unsupported 6-cation-layer (010) slab cleaved from ferroelectric o-HfO₂ (Pca21), polar axis c, with 2 HCl taken up on each face per 26 Å² cell
functional: r2SCAN+rVV10
remark: not checked against measurements; the bare film is only metastable
energy change from the bare film (per HCl taken up, negative if favorable): -2.114 eV

hydroxylated α-cristobalite SiO₂(101) with 4.9 single silanols per nm², reaction O-SbI2* + H2O → O-SbI(OH)* + HI (co-reactant's ligand exchange; following O-H* + SbI3 → O-SbI2* + HI; the grafted Sb is bonded to one O of the surface), 1.63 nm² cell
functional: ωB97M-V//r2SCAN+rVV10 with a CCSD(T) cluster correction
remark: r2SCAN+rVV10 missed its lab check on barriers; a lower path may exist
activation barrier (from the adsorbed state): 1.30 eV
transition-state energy (relative to the separated reactants): 0.63 eV
reverse barrier (from the adsorbed products): 0.26 eV
overall barrier (largest rise from any state to a later one, desorption included): 1.30 eV